Calculated properties

The reaction HfCl4 → HfCl3* + Cl* (dissociative adsorption) on bare InP(110) (1.47 nm² cell) was studied in ωB97M-V//r²SCAN+rVV10 (remark: r2SCAN+rVV10 missed its lab check on barriers), where its activation barrier (from the adsorbed state) equals 0.50 eV, its transition-state energy (relative to the separated reactants) equals -1.08 eV and its reverse barrier equals 0.08 eV.
The reaction Si2H6(g) → SiH3* + SiH3* (dissociative adsorption) at two bonded surface atoms (bare Ge and bare Ge) on otherwise H-covered Ge(110) (1.36 nm² cell) was studied in r²SCAN+rVV10 (remark: this method missed its lab check on barriers), where its activation barrier (from the adsorbed state) equals 0.78 eV, its transition-state energy (relative to the separated reactants) equals 0.39 eV, its reverse barrier equals 2.38 eV and its overall barrier (largest rise from any state to a later one) equals 0.78 eV.
Within r²SCAN+rVV10, the reaction Mo(CO)6 → Mo(CO)5* + CO on AlN(0001) with 0.75 ML NH2 + 0.25 ML NH3 on the surface Al atoms (in-plane cell area 1.00 nm²) (remark: this method missed its lab check on barriers; the polar slab has an unscreened field) is found to have an activation barrier (from the adsorbed state) of 1.41 eV and a transition-state energy (relative to the separated reactants) of 0.95 eV.
The etch step *AlF2 + *F → AlF3(g) (the Al is an adatom, and takes F from the terrace) on RuAl(110), terrace coverage 9.0 F/nm² (1.00 nm² slab cell) was studied in rev-vdW-DF2//r²SCAN+rVV10 (remark: not checked against measurements; its electronic state is in doubt; other bonds change too; r2SCAN+rVV10's magnetism here may be an artefact), where its activation barrier (from the start of the path) equals 0.87 eV, its reverse barrier (from the adsorbed products) equals 0.50 eV and its overall barrier (largest rise from any state to a later one, desorption included) equals 1.86 eV.
Within optB88-vdW//r²SCAN+rVV10, the reaction O-H* + HfCl4 → O-HfCl3* + HCl at a full inhibitor layer of acetic acid (bound by AcOH + OH* → C2H3O2* + H2O; 3.4 per nm²), less one molecule per cell, on amorphous WO3 with an OH density of 4.1 nm⁻², as a model of native W oxide (in-plane cell area 1.46 nm²) (remark: not checked against measurements; a structure isn't fully relaxed; one patch of a glass that a learned potential made) is found to have an activation barrier (from the adsorbed state) of 0.86 eV.
The reaction La-O + H2O → La-OH + H-O of one molecule with one La-O bond in amorphous LaAlO3 (at one 2.5 Å bond picked for a low transition state, with the attacked La bonded to 6 O, and the leaving O to 1 Al and 3 La at angles of 91°, 111° and 141° to the bond) was studied in rev-vdW-DF2 on r²SCAN+rVV10 geometries (remark: barely checked against measurements; a learned potential made the glass; other bonds change too; probably about 0.2 eV too low, to judge by coupled cluster on molecules; the search is unsure in glasses with a metal; next to no barrier is left with zero-point energy; the attacked bond doesn't fully break), where its activation barrier (from the molecule's lowest state beside the bond) equals 0.03 eV.
Within rev-vdW-DF2//r²SCAN+rVV10, the reaction O-H* + O-Zr(NMe2)3* → (O)2Zr(NMe2)2* + HNMe2 (later ligand exchange; following O-H* + Zr(NMe2)4 → O-Zr(NMe2)3* + HNMe2; the grafted Zr is bonded to one O and one OH of the surface) on a-InGaZnO4 with 6.9 OH/nm² (in-plane supercell area 1.16 nm²) (remark: r2SCAN+rVV10 missed its lab check on barriers; a lower path may exist; may be largely strain; one patch of a glass that a learned potential made; the saddle may be that of another motion) is found to have an activation barrier (from an intermediate) of 0.03 eV.
The etch step (*Si)2(*SiBr)SiBr + HF(g) → (*Si)2(*SiBr)SiF + HBr(g) (HF replacing Br) on Si(100)-(2×1), with one Br on each dimer atom (1.18 nm² cell) was studied in RPBE//r²SCAN+rVV10 (remark: r2SCAN+rVV10 missed its lab check on barriers), where its activation barrier (from the adsorbed state) equals 0.96 eV, its transition-state energy (relative to the separated reactants) equals 1.29 eV, its reverse barrier (from the adsorbed products) equals 1.70 eV and its overall barrier (largest rise from any state to a later one, desorption included) equals 1.29 eV.
The reaction HfCl4 → HfCl3* + Cl* on clean (001) surface of C54-type TiSi2 (in-plane cell area 1.57 nm²) was studied in optB88-vdW//r²SCAN+rVV10 (remark: r2SCAN+rVV10 missed its lab check on barriers; an unconfirmed saddle; other bonds change too; the saddle may be that of another motion; the slab has a lower form), where its activation barrier (from the adsorbed state) equals 0.08 eV and its transition-state energy (relative to the separated reactants) equals -3.22 eV.
The reaction O-H* + SnBr4 → O-SnBr3* + HBr (first ligand exchange) on hydroxylated β-Ga2O3 substrate, (010) face, OH site density 5.8 nm^-2 (terminal) and 5.8 nm^-2 (bridging) (in-plane supercell area 1.37 nm²) was studied in HSE06-D3(BJ)//r²SCAN+rVV10 (remark: r2SCAN+rVV10 missed its lab check on barriers; a higher saddle may lie on the way; a lower path may exist), where its activation barrier (from the adsorbed state) equals 1.60 eV, its transition-state energy (relative to the separated reactants) equals -0.18 eV, its reverse barrier (from an intermediate) equals 1.40 eV and its overall barrier (largest rise from any state to a later one, desorption included) equals 1.74 eV.
Within ωB97M-V//r²SCAN+rVV10, the ligand transfer F* + BBr3 → Br* + BFBr2, which hands Br to a top Si atom (originally bonded to 3 O and 1 F) on F-covered α-cristobalite SiO2(101), 4.9 F per nm² (1.63 nm² slab cell) (remark: r2SCAN+rVV10 missed its lab check on barriers) is found to have an activation barrier (from the adsorbed state) of 1.42 eV, a transition-state energy (relative to the separated reactants) of 1.02 eV, a reverse barrier (from the adsorbed products) of 1.53 eV and an overall barrier (largest rise from any state to a later one, desorption included) of 1.42 eV.
The reaction O-H* + Ru(EtCp)(NC4H4) → O-Ru(NC4H4)* + EtCpH (Ru(EtCp)(NC4H4) = (ethylcyclopentadienyl)(pyrrolyl)ruthenium) on hydroxylated monoclinic ZrO2(-111), with 4.5 bridging OH per nm² (1.33 nm² cell) was studied in HSE06-D3(BJ)//r²SCAN+rVV10 (remark: r2SCAN+rVV10 missed its lab check on barriers; a higher saddle may lie on the way), where its activation barrier (from the adsorbed state) equals 2.26 eV and its transition-state energy (relative to the separated reactants) equals 0.39 eV.